Computed values

With scalar-relativistic r²SCAN, we obtain for a neutral Ti atom interacting with a neutral Sn atom in vacuum (sign convention: + for a positive Sn end, state: lowest found) a dipole moment at R = 1.2 Å of -6.01 D, a dipole moment at R = 1.3 Å of -5.58 D, a dipole moment at R = 1.4 Å of -2.82 D, a dipole moment at R = 1.5 Å of -2.69 D, a dipole moment at R = 1.6 Å of -2.36 D and a dipole moment at R = 1.8 Å of -1.90 D. With PBE0-D3(BJ), we obtain for gaseous Pt(C5Me5)2 a dipole moment of 0.01 D, an E(HOMO) of -4.51 eV, a calculated HOMO–LUMO gap of 3.63 eV, a zero-point vibrational energy of 1162.8 kJ/mol, a standard molar entropy at 298 K of 708 J/(mol K) and a harmonic IR peak position of the most intense band of 3027 cm-1.